{"compound": "MnAl2Te4", "space_group": "I-4", "method": "r²SCAN+rVV10", "bulk modulus [GPa]": 33}
{"compound": "trigonal Ba6N3HBr2", "space_group": "P-3m1, #164", "method": "r²SCAN+rVV10", "bulk modulus [GPa]": 41}
{"compound": "MoMn2Ni9", "space_group": "P4/mmm", "method": "r²SCAN", "bulk modulus [GPa]": 206}
{"compound": "orthorhombic La2Cu3", "space_group": "Cmcm, #63", "method": "r²SCAN", "bulk modulus [GPa]": 57}
{"compound": "hexagonal NdAuSn", "space_group": "P6_3/mmc, #194", "method": "r²SCAN", "bulk modulus [GPa]": 79}
{"compound": "monoclinic Sr3Cu2Ga4", "space_group": "C2/m, #12", "method": "r²SCAN", "bulk modulus [GPa]": 48}
{"compound": "LaScNi2P2", "space_group": "P-3m1", "method": "r²SCAN", "bulk modulus [GPa]": 128}
{"compound": "orthorhombic LaMgPd2", "space_group": "Pmmn, #59", "method": "r²SCAN", "bulk modulus [GPa]": 70}
{"compound": "Pd3Ge", "space_group": "Immm", "method": "r²SCAN", "bulk modulus [GPa]": 161}
{"compound": "monoclinic Y2FeCoGe2C", "space_group": "Cm, #8", "method": "r²SCAN", "bulk modulus [GPa]": 108}
{"compound": "plumboselite (Pb3O2(SeO3))", "space_group": "Cmc2_1, #36", "method": "r²SCAN+rVV10", "bulk modulus [GPa]": 40}
{"compound": "hexagonal Y2ZrCu6", "space_group": "P6/mmm, #191", "method": "r²SCAN", "bulk modulus [GPa]": 97}
{"compound": "cubic MgInF6", "space_group": "Fm-3m, #225", "method": "r²SCAN", "bulk modulus [GPa]": 73}
{"compound": "hexagonal Ba3Sr3As4P2", "space_group": "P-62m, #189", "method": "r²SCAN+rVV10", "bulk modulus [GPa]": 42}
{"compound": "orthorhombic Ca2MgIr2", "space_group": "Immm, #71", "method": "r²SCAN", "bulk modulus [GPa]": 81}
{"compound": "orthorhombic NbNiAs2", "space_group": "Pnma, #62", "method": "r²SCAN", "bulk modulus [GPa]": 159}
{"compound": "triclinic MnAlO3", "space_group": "P-1, #2", "method": "r²SCAN+U", "bulk modulus [GPa]": 211}
{"compound": "monoclinic Sr2Mg3Ir2", "space_group": "C2/m, #12", "method": "r²SCAN", "bulk modulus [GPa]": 55}
{"compound": "tetragonal Sc5GeTe4", "space_group": "I4/m, #87", "method": "r²SCAN", "bulk modulus [GPa]": 65}
{"compound": "tetragonal YPdPt4Al2", "space_group": "I4/mmm, #139", "method": "r²SCAN", "bulk modulus [GPa]": 181}
{"compound": "hexagonal Ti6CoS2", "space_group": "P-62m, #189", "method": "r²SCAN", "bulk modulus [GPa]": 158}
{"compound": "tetragonal CuHg2GaTe4", "space_group": "I-42m, #121", "method": "r²SCAN+rVV10", "bulk modulus [GPa]": 49}
{"compound": "Sc3Fe2Si3", "space_group": "Cmcm", "method": "r²SCAN", "bulk modulus [GPa]": 110}
{"compound": "rhombohedral Mn3Cr(PO4)6", "space_group": "R3, #146", "method": "r²SCAN+U", "bulk modulus [GPa]": 75}